DFT results

We ran SevenNet-0 (machine-learned potential) on Ga<sub>5</sub>Ge in Cmmm (remark: without LO-TO splitting) and found that its highest zone-center phonon frequency is 108 cm⁻¹.
We ran PBEsol on In<sub>5</sub>NAs<sub>3</sub>Sb in R3m (remark: without LO-TO splitting) and found that its highest zone-center phonon frequency is 494 cm⁻¹.
We ran PET-MAD-S 1.6 (machine-learned potential) on HfNb<sub>2</sub>N in P4/nmm (remark: without LO-TO splitting) and found that its highest zone-center phonon frequency is 548 cm⁻¹.
We ran PET-OMat-S (machine-learned potential) on InGa3AlP5 in Cm (remark: without LO-TO splitting) and found that its highest zone-center phonon frequency is 424 cm⁻¹.
We ran PBEsol on Ti3Nb2 in I4/mmm (remark: without LO-TO splitting) and found that its highest zone-center phonon frequency is 249 cm⁻¹.
We ran SevenNet-0 (machine-learned potential) on Sc<sub>6</sub>Au<sub>5</sub>Ag in Cmmm (remark: without LO-TO splitting) and found that its highest zone-center phonon frequency is 184 cm⁻¹.
We ran MACE-MPA-0 (machine-learned potential) on Sc<sub>3</sub>Ir<sub>2</sub>Co in P-3m1 (remark: without LO-TO splitting) and found that its highest zone-center phonon frequency is 256 cm⁻¹.
When In2Al2AsSb3 in P1 is calculated with PBEsol (remark: without LO-TO splitting), the highest zone-center phonon frequency is 316 cm⁻¹.
We ran PET-MAD-S 1.6 (machine-learned potential) on Ti<sub>5</sub>MoCu<sub>2</sub> in I4/mmm (remark: without LO-TO splitting) and found that its highest zone-center phonon frequency is 273 cm⁻¹.
When ScAuIn in P6<sub>3</sub>/mmc is calculated with PBEsol (remark: without LO-TO splitting), the highest zone-center phonon frequency is 224 cm⁻¹.
When BiInSb<sub>2</sub>Se<sub>6</sub> in Cm is calculated with rVV10 (remark: without LO-TO splitting), the highest zone-center phonon frequency is 187 cm⁻¹.
When TaNbMo2 in P4/mmm is calculated with PET-MAD-S 1.6 (machine-learned potential) (remark: without LO-TO splitting), the highest zone-center phonon frequency is 231 cm⁻¹.